According to PW91, a free-standing 2D crystal of Cr3Se4 has a density of states within about 0.2 eV of the Fermi level of 0.473 states/eV per atom, a spin polarisation near the Fermi level of 93.58 % and a largest spin moment on one atom of 3.345 μB. According to r2SCAN meta-GGA, C15 SrPd2 has a lowest optical phonon at the zone centre (negative if imaginary) of 80.53 cm⁻¹.